Simulation summary

CaSeO3 (P21/c), Sb substituting for Se, 1 in 8 by HSE => computed maximum gap around the Fermi energy 3.344 eV, computed HOMO-LUMO gap 1.748 eV, net μ_spin per cell 1 μB, max. atomic spin moment ms 0.165 μB
NiPt4Sr2Ge3 (P-4m2), Ga incorporated on the Pt sublattice (Ga_Pt) (site 2 of 3), 6.25% Ga by GGA-PBEsol => electronic density of states near the Fermi level (within about 0.4 eV) 0.681 states/eV per atom
ordered Ta2W0.5Mo0.5 (P4/mmm), (110)-oriented surface, 4.5 Å film by r²SCAN => mean NN distance 2.611 Å, distance between the top and bottom atomic planes of the slab 2.166 Å, shortest nearest-neighbor distance 2.603 Å
Sn2BaO3 (Imma), (001)-oriented surface, 15.4 Å film by r²SCAN => EA 3.22 eV
BiAgLa2 (P4/mmm), Cd incorporated on the Ag sublattice (Cd_Ag), 1 in 8 by GGA-PBEsol => electronic density of states near the Fermi level (within about 0.4 eV) 0.879 states/eV per atom
NiRuTa2Si2 (R3m) by HSE (remark: doubtful: it includes the strain energy of another functional's geometry) => formation energy from the elements -0.58 eV/atom
Ti2CdCaBa2Se8 (Pm) by r²SCAN (remark: doubtful) => average electron effective mass 1.84 m0
V8N (P4_2/mnm) by r²SCAN => mean atomic volume 12.4 A^3/atom
BiY8Te4Se3 (R-3m), Br incorporated on the Se sublattice (Br_Se), 1 in 6 by BEEF-vdW (remark: doubtful: it includes the strain energy of another functional's geometry) => ΔE_sub 1.51 eV
AlCu4Hf (F-43m), Ni incorporated on the Cu sublattice (Ni_Cu), 1 in 16 by SCAN => electronic density of states near the Fermi level (within about 0.4 eV) 0.366 states/eV per atom
rock-salt ScSe (Fm-3m), (110) surface, 21.0 Å film by BEEF-vdW => electron work function 3.38 eV
Au4Pd2Ca (I4/mmm) by HISS => electronic density of states near the Fermi level (within about 0.4 eV) 0.229 states/eV per atom
CuBaSi2P3 (P2_1/m), Ni incorporated on the Cu sublattice (Ni_Cu), 1 in 6 by r²SCAN (remark: doubtful: the result may have an error that comes from the set-up or the analysis) => mean dopant-site bond length (CN = 3) 2.348 Å
TaNbRu6 (P4/mmm) by revTPSS (remark: doubtful: it includes the strain energy of another functional's geometry) => mixing enthalpy with respect to Pm-3m NbRu3 and Pm-3m TaRu3 -0.822 meV atom⁻¹
SnCdPbS3 (P3m1), (11-20)-oriented surface, 6.0 Å film by HSE => computed band gap 1.10 eV
HfWSi2C4 (P3m1), (11-20) surface, 6.4 Å film by r²SCAN => electronic density of states near the Fermi level (within about 0.2 eV) 0.151 states/eV per atom